Computed values

Calculations on tetragonal Ir5Pd [P4/mmm] with PET-OMat-S (machine-learned potential) yield a Hill-averaged shear modulus G_H of 162.3 GPa, a Hill Young's modulus E_H of 411.0 GPa, a stiffness matrix element C11 of 549.3 GPa, a stiffness matrix element C12 of 143.2 GPa, a stiffness matrix element C13 of 204.9 GPa and a stiffness matrix element C33 of 437.1 GPa.
With PET-OMat-S (machine-learned potential), we obtain for tetragonal V8FeCoZn2 [I4/mmm] a Hill-averaged shear modulus G_H of 35.78 GPa, a Hill Young's modulus E_H of 100.2 GPa, a stiffness matrix element C11 of 252.2 GPa, a stiffness matrix element C12 of 125.3 GPa, a stiffness matrix element C13 of 133.7 GPa and a stiffness matrix element C33 of 212.7 GPa.
Calculations on Cs2GeCl5Br [I4mm] with PET-OMAD-S (machine-learned potential) yield a Hill-averaged shear modulus G_H of 6.72 GPa, a Hill Young's modulus E_H of 16.88 GPa, a stiffness matrix element C11 of 21.33 GPa, a stiffness matrix element C12 of 5.77 GPa, a stiffness matrix element C13 of 8.07 GPa and a stiffness matrix element C33 of 17.39 GPa.
With PET-OMat-S (machine-learned potential), we obtain for Pd5In [C2/m] a Hill-averaged shear modulus G_H of 44.25 GPa, a Hill Young's modulus E_H of 120.7 GPa, an isotropic Poisson ratio (VRH) of 0.364, a polycrystalline P-wave velocity of 4.303 km s⁻¹, a polycrystalline transverse sound velocity of 1.991 km s⁻¹ and a Debye temperature Θ_D from the average sound velocity of 264.8 K.
With r²SCAN, we obtain for Ba2VInAl2S8 [P-42m] (on the lattice of Sr2VInAl2S8) a Hill-averaged shear modulus G_H of 19.33 GPa, a Hill Young's modulus E_H of 51.23 GPa, a stiffness matrix element C11 of 81.65 GPa, a stiffness matrix element C12 of 26.91 GPa, a stiffness matrix element C13 of 28.20 GPa and a stiffness matrix element C33 of 115.2 GPa.
Calculations on monoclinic Pd4Cu5 [C2/m] with PET-MAD-S 1.6 (machine-learned potential) yield a Hill-averaged shear modulus G_H of 52.08 GPa, a Hill Young's modulus E_H of 139.8 GPa, an isotropic Poisson ratio (VRH) of 0.342, a polycrystalline P-wave velocity of 4.564 km s⁻¹, a polycrystalline transverse sound velocity of 2.234 km s⁻¹ and a Debye temperature Θ_D from the average sound velocity of 316.5 K.
Calculations on CuC2N3 [Cmcm] with rVV10 yield a Hill-averaged shear modulus G_H of 5.18 GPa, a Hill Young's modulus E_H of 14.26 GPa and an isotropic Poisson ratio (VRH) of 0.378.
With PET-OMat-S (machine-learned potential), we obtain for tetragonal Hf2Cu2SnSiAs2 [P-4m2] a Hill-averaged shear modulus G_H of 54.21 GPa, a Hill Young's modulus E_H of 140.8 GPa, a stiffness matrix element C11 of 203.6 GPa, a stiffness matrix element C12 of 92.04 GPa, a stiffness matrix element C13 of 76.66 GPa and a stiffness matrix element C33 of 161.8 GPa.
With r²SCAN, we obtain for orthorhombic InAl2As3 [Imm2] a Hill-averaged shear modulus G_H of 39.21 GPa, a Hill Young's modulus E_H of 99.11 GPa, an isotropic Poisson ratio (VRH) of 0.264, a theoretical Vickers hardness (H_v, empirical model) of 5.921 GPa and a polycrystalline P-wave velocity of 5.248 km s⁻¹.
With CHGNet 0.3.0 (machine-learned potential), we obtain for orthorhombic Ba3Mn2O5 [Immm] (remark: doubtful: it relaxed to a cell whose proportions differ from the given one's by over 8%) a Hill-averaged shear modulus G_H of 27.63 GPa, a Hill Young's modulus E_H of 72.99 GPa, an isotropic Poisson ratio (VRH) of 0.321, a polycrystalline P-wave velocity of 4.337 km s⁻¹, a polycrystalline transverse sound velocity of 2.227 km s⁻¹ and a Debye temperature Θ_D from the average sound velocity of 283.7 K.
With PET-OMat-S (machine-learned potential), we obtain for tetragonal SnCd3Se4 [I4/mmm] a Hill-averaged shear modulus G_H of 26.78 GPa, a Hill Young's modulus E_H of 69.15 GPa, a stiffness matrix element C11 of 97.09 GPa, a stiffness matrix element C12 of 29.24 GPa, a stiffness matrix element C13 of 34.46 GPa and a stiffness matrix element C33 of 107.1 GPa.
Calculations on tetragonal Cd3Hg2S3Te2 [I-4m2] with Stillinger-Weber (force field) yield a Hill-averaged shear modulus G_H of 23.54 GPa, a Hill Young's modulus E_H of 61.35 GPa, a stiffness matrix element C11 of 78.15 GPa, a stiffness matrix element C12 of 31.93 GPa, a stiffness matrix element C13 of 41.73 GPa and a stiffness matrix element C33 of 81.45 GPa.
Calculations on monoclinic SrCoAl2 [P2_1/m] with PET-OMat-S (machine-learned potential) yield a Hill-averaged shear modulus G_H of 31.20 GPa, a Hill Young's modulus E_H of 77.38 GPa, an isotropic Poisson ratio (VRH) of 0.240, a polycrystalline P-wave velocity of 4.808 km s⁻¹, a polycrystalline transverse sound velocity of 2.811 km s⁻¹ and a Debye temperature Θ_D from the average sound velocity of 335.9 K.
With r²SCAN, we obtain for hexagonal RbAlAsH [P6_3mc] a Hill-averaged shear modulus G_H of 24.72 GPa, a Hill Young's modulus E_H of 60.82 GPa, a stiffness matrix element C11 of 82.15 GPa, a stiffness matrix element C12 of 30.18 GPa and a stiffness matrix element C13 of 17.01 GPa.
With MACE-MPA-0+D3(BJ) (machine-learned potential), we obtain for monoclinic Mg2CdZnO4 [Pm] a Hill-averaged shear modulus G_H of 32.14 GPa, a Hill Young's modulus E_H of 87.99 GPa, an isotropic Poisson ratio (VRH) of 0.369, a polycrystalline P-wave velocity of 5.772 km s⁻¹, a polycrystalline transverse sound velocity of 2.630 km s⁻¹ and a Debye temperature Θ_D from the average sound velocity of 375.6 K.
Calculations on cubic Ge5C3 [P-43m] with PET-OMat-S (machine-learned potential) yield a Hill-averaged shear modulus G_H of 88.90 GPa, a Hill Young's modulus E_H of 215.6 GPa, a stiffness matrix element C11 of 215.0 GPa, a stiffness matrix element C12 of 80.11 GPa, a stiffness matrix element C44 of 107.0 GPa and an isotropic Poisson ratio (VRH) of 0.213.